DFT results

crystal & symmetry & functional & enthalpy of formation [eV per atom] \\
\hline
CuPd$_2$Li$_3$H$_9$ & R$\bar{3}$m & r²SCAN & -0.14 \\
Co$_2$FeTi & Fm$\bar{3}$m & r²SCAN & -0.31 \\
ordered InAs$_{0.6}$P$_{0.4}$ & R3m & r²SCAN+rVV10 & -0.35 \\
TiTaO4 & Pc & r²SCAN+U & -3.23 \\
SrNbO3 & I4/mcm & r²SCAN & -3.09 \\
Sc3Te2Se & I4/mmm & r²SCAN+rVV10 & -1.46 \\
InAu$_3$O$_6$ & C2/m & r²SCAN & -0.59 \\
TlGeS & P$\bar{3}$m1 & r²SCAN+rVV10 & -0.28 \\
V3Mo3C5 & Cm & r²SCAN & -0.33 \\
Pb$_2$Ba & P6$_3$/mmc & r²SCAN & -0.61 \\
LiB & P63/mmc & r²SCAN & -0.22 \\
NaSnS2 & Fd-3m & PBEsol & -0.72 \\
MgAgF$_5$ & Imma & r²SCAN & -2.26 \\
Ga$_6$Mg$_5$O$_{14}$ & P$\bar{1}$ & r²SCAN & -2.45 \\
SrSnBi2 & I-42d & r²SCAN+rVV10 & -0.32 \\
MgZnGe2As4 & I-4 & r²SCAN+rVV10 & -0.27 \\
Hf$_3$O & R$\bar{3}$c & r²SCAN & -1.46 \\
TiYGe & I4/mmm & LDA & -0.73 \\
Ba5Bi6O18 & R-3 & r²SCAN & -1.74 \\
rhombohedral lanthanum gallium oxide & R$\bar{3}$c & r²SCAN & -2.96 \\
ScSiS$_3$ & R$\bar{3}$ & r²SCAN & -1.39 \\
OsCuF$_6$ & P$\bar{1}$ & r²SCAN+U & -1.88 \\
ZnCdTeI$_2$ & Imm2 & r²SCAN & -0.64 \\
Ti$_5$HfO$_{12}$ & Cmmm & HSE06 & -3.24 \\